Formula; Symmetry; System; Functional; Remark; Result
zinc-blende ZnS; F-43m; Au on Zn's site; HSE06; -; "zero-phonon line (ZPL) for electron capture at q = 0 2.31 eV; E_rel (e⁻ capture at q = 0) 0.28 eV; ⟨ħω⟩ (e⁻ capture, initial q = 0) 32 meV; classical ΔEb for nonradiative electron capture at charge 0 3.63 eV; emission peak energy for radiative electron capture in charge state 0 2.03 eV; free-to-bound emission linewidth at room temperature (electron capture in charge state 0) 0.30 eV"
rhombohedral Pb₂ZrTiO₆; R3m, No. 160; Fe_Zr center; HSE06; this method missed its lab check on levels; "zero-phonon line energy E_ZPL for capture of a hole by the defect with charge -2 2.44 eV; Franck–Condon relaxation energy on hole trapping by the -2 charge state 0.94 eV; mean energy of the phonons coupled to hole capture by a centre of charge -2 67 meV; classical barrier for nonradiative hole capture in charge state -2 0.60 eV; emission peak energy for radiative hole capture in charge state -2 1.50 eV; FWHM at room temperature of the luminescence from hole capture by a centre of charge -2 0.64 eV"
rhombohedral BaTiO3; R3m; Ag on Ti's site; HSE06; -; "zero-phonon line (ZPL) for electron capture at q = -2 2.18 eV; E_rel (e⁻ capture at q = -2) 1.00 eV; ⟨ħω⟩ (e⁻ capture, initial q = -2) 78 meV; lower bound on the Huang–Rhys factor S for electron capture in charge state -2 12.8; classical ΔEb for nonradiative electron capture at charge -2 0.35 eV; emission peak energy for radiative electron capture in charge state -2 1.18 eV"
MgZnSe2; P-4m2; Pt on Zn's site, an ordered alloy; r²SCAN+rVV10 with HSE06 band edges; -; "zero-phonon line energy E_ZPL for capture of a hole by the defect with charge -1 1.79 eV; Franck–Condon relaxation energy on hole trapping by the -1 charge state 0.78 eV; mean energy of the phonons coupled to hole capture by a centre of charge -1 15 meV; HR factor S, lower limit (h⁺ capture, charge state -1) 51.8; classical barrier for nonradiative hole capture in charge state -1 0.32 eV; FWHM at room temperature of the luminescence from hole capture by a centre of charge -1 0.48 eV"